Computed values

| Crystal | Space group | System | Functional | Result |
|---|---|---|---|---|
| Hf6 Ni1 Sb2 | #189 | keeping the Hf6NiGa2 lattice | PBEsol | density of states within about 0.2 eV of the Fermi level 0.552 states/eV per atom |
| Cd1 S2 Se1 Zn2 | #36 | - | r2SCAN | formation energy -0.90 eV/atom |
| Al1 C2 Ti2 V1 | #156 | keeping the Ti2NbAlC2 lattice | rMS-RPBEl | density of states within about 0.4 eV of the Fermi level 0.379 states/eV per atom |
| aluminum monoxycarbide | #166 | - | PET-OMat-S (machine-learned potential) | volume 10.1 Å³/atom |
| scheelite-type strontium molybdate | - | (001) in-plane biaxial strain of -0.75% | r2SCAN | energy relative to the unstrained cell 0.764 meV/atom; mean in-plane stress, positive in tension -1.133 GPa |
| Al4 S3 Se3 | #8 | -0.5% strain applied along the [001] axis | rVV10 | lowest optical phonon at the zone centre (negative if imaginary) 51.42 cm⁻¹ |
| C2 Hf3 N2 Ti1 | #123 | - | r2SCAN | density of states within about 0.2 eV of the Fermi level 0.245 states/eV per atom |
| Ca3 Pb1 S4 | #123 | - | HSE06 | density 3.920 g/cm³; mean distance to the nearest neighbour 2.852 Å; lattice constant a 4.087 Å; lattice constant c 11.56 Å; mean distance from the Pb site to its 6 nearest neighbours 2.913 Å |